Simulation summary

Within HSE06, neutral V_Rh in hexagonal scandium rhodium boride (ScRh3B4) (P6_3/m) (32 atoms/cell) is found to have a DOS near EF (about ±0.4 eV) of 0.174 states/eV per atom.

bcc Fe (Im-3m) was studied in LDA, where its DOS near EF (about ±0.4 eV) equals 0.921 states/eV per atom, its spin polarization near the Fermi level equals 32.12 % and its maximum local spin moment equals 2.215 μB. Experimentally, it has an ordered moment of 2.2 μB (for Fe, polarized neutron diffraction).

Within r2SCAN, TaMo3Se7Cl (Cm) (far pair) is found to have a DOS near EF (about ±0.4 eV) of 0.312 states/eV per atom.

Within r2SCAN+SOC, Au substituting for Zn in Ba2ZnAl2 (C2/m) (1 in 7) is found to have a DOS near EF (about ±0.4 eV) of 0.721 states/eV per atom.

Within HSE06, Ga substituting for In (8-fold site) in Ca3Zn8In3 (C2/m) (1 in 6) is found to have a DOS near EF (about ±0.4 eV) of 0.318 states/eV per atom.

Within optB88-vdW, Pd_Pt (site 1 of 4) in tetragonal intermetallic Mg2ZrPt9 (P4/mmm) (sublattice concentration 1/18) is found to have a DOS near EF (about ±0.4 eV) of 0.706 states/eV per atom.

Neutral V_Sc (next to 2 As, 3 Bi and 1 Sb) in monoclinic Sc4AsSbBi2 (P2/m) (32 atoms/cell) was studied in r2SCAN, where its DOS near EF (about ±0.4 eV) equals 0.276 states/eV per atom.

Ca substituting for Y (next to 4 Au and 4 Ga) in Y3Au2Ga (P4/mmm) (1 in 12) was studied in PBEsol, where its DOS near EF (about ±0.4 eV) equals 0.628 states/eV per atom.

Within WC, MnNi4Si4Ge2 (C2) is found to have a DOS near EF (about ±0.4 eV) of 0.410 states/eV per atom, a spin polarization near the Fermi level of -13.50 % and a maximum local spin moment of 3.691 μB.

Within r2SCAN, La_Nb in β-Nb2C (x_La = 5.56%) is found to have a DOS near EF (about ±0.4 eV) of 0.537 states/eV per atom.

Within mTASK, Ti substituting for Fe in Be12Fe (I4/mmm) (1 in 4) is found to have a DOS near EF (about ±0.4 eV) of 0.149 states/eV per atom, a spin polarization near the Fermi level of -6.78 %, a net spin magnetic moment per cell of 6.663 μB and a maximum local spin moment of 2.601 μB.

Within HSE06, Mn_Cr in cubic intermetallic Cr2Rh (Fd-3m) (sublattice concentration 1/16) is found to have a DOS near EF (about ±0.4 eV) of 0.561 states/eV per atom.

Within PBEsol, C substituting for N in Sc2AlN (P63/mmc) (12.5% C) is found to have a DOS near EF (about ±0.4 eV) of 0.600 states/eV per atom.

Within PBEsol, tetragonal intermetallic Zr6Ti3VAg2 (I4mm) is found to have a DOS near EF (about ±0.4 eV) of 1.198 states/eV per atom and a spin polarization near the Fermi level of 0.89 %.

Neutral Ta_W in trigonal Ta2WCN2 (P3m1) (24 atoms/cell) was studied in r2SCAN+rVV10, where its DOS near EF (about ±0.4 eV) equals 0.199 states/eV per atom.

Within LDA, neutral C_i in tetragonal intermetallic NiAu3 (P4/mmm) (32 atoms/cell) (remark: doubtful: the average over energy may be far from the value at the Fermi level itself, and can even change the other way) is found to have a DOS near EF (about ±0.4 eV) of 0.591 states/eV per atom.

Within r2SCAN, Pd_Cu in cubic intermetallic MgHfCu4 (F-43m) (sublattice concentration 1/16) is found to have a DOS near EF (about ±0.4 eV) of 0.438 states/eV per atom.

Neutral Ni_Co in trigonal titanium cobalt nickel silicide (Ti2CoNi2Si4) (P3m1) (36 atoms/cell) was studied in SOGGA, where its DOS near EF (about ±0.4 eV) equals 0.296 states/eV per atom.

Zn_Al (next to 6 Al and 6 Ga) in rhombohedral intermetallic Ga2Al3 (R-3m) (sublattice concentration 1/21) was studied in r2SCAN (remark: doubtful), where its DOS near EF (about ±0.4 eV) equals 0.330 states/eV per atom.

A neutral Ti vacancy (next to 4 Cu and 8 Ti) in Ti3Cu (P4/mmm) (32-atom cell) was studied in r2SCAN (remark: doubtful: the average over energy may be far from the value at the Fermi level itself, and can even change the other way), where its DOS near EF (about ±0.4 eV) equals 0.973 states/eV per atom.

Neutral N_i in cubic lanthanum antimonide (La3Sb) (Pm-3m) (32 atoms/cell) was studied in PBEsol, where its DOS near EF (about ±0.4 eV) equals 1.139 states/eV per atom.

Neutral Si_Mo in hexagonal MoSi2C3 (P6_3mc) (48 atoms/cell) was studied in PBEsol, where its DOS near EF (about ±0.4 eV) equals 0.314 states/eV per atom.

Sr_Ca in rhombohedral intermetallic Ca2Pd3Zn (R-3m) (sublattice concentration 1/8) was studied in HISS, where its DOS near EF (about ±0.4 eV) equals 0.264 states/eV per atom.

Within GFN1-xTB (tight binding), triclinic Si3C (P-1) is found to have a DOS near EF (about ±0.4 eV) of 0.204 states/eV per atom.

Au_Pd (14-fold site) in orthorhombic palladium boride (Pd3B) (Pnma) (sublattice concentration 1/24) was studied in r2SCAN, where its DOS near EF (about ±0.4 eV) equals 0.352 states/eV per atom.

Within PBEsol, neutral P_i in trigonal Y3PS2 (P-3m1) (24 atoms/cell) is found to have a DOS near EF (about ±0.4 eV) of 0.261 states/eV per atom.

Within r2SCAN, neutral Ar_i in tetragonal Y2Pt4Ge3Si (P-4m2) (30 atoms/cell) is found to have a DOS near EF (about ±0.4 eV) of 0.321 states/eV per atom.

cubic intermetallic CrRh3 (Pm-3m) was studied in AM05, where its DOS near EF (about ±0.4 eV) equals 1.084 states/eV per atom, its spin polarization near the Fermi level equals 32.36 % and its maximum local spin moment equals 1.853 μB.

Ge_C (next to 3 V and 3 Zr) in monoclinic zirconium vanadium carbide (Zr3V2C5) (C2/m) (sublattice concentration 1/15) was studied in OFR2, where its DOS near EF (about ±0.4 eV) equals 0.326 states/eV per atom.

A neutral Au vacancy (site 1 of 4) in CaAu4Al8Si (P4mm) (28-atom cell) was studied in r2SCAN-L, where its DOS near EF (about ±0.4 eV) equals 0.306 states/eV per atom.

Neutral Ne_i in hexagonal hafnium tantalum germanide (Hf3Ta2Ge3) (P6_3/mcm) (32 atoms/cell) was studied in r2SCAN, where its DOS near EF (about ±0.4 eV) equals 0.479 states/eV per atom.

Within r2SCAN, orthorhombic zirconium tantalum molybdenum silicide (ZrTa2MoSi2) (Fmm2) is found to have a DOS near EF (about ±0.4 eV) of 0.639 states/eV per atom.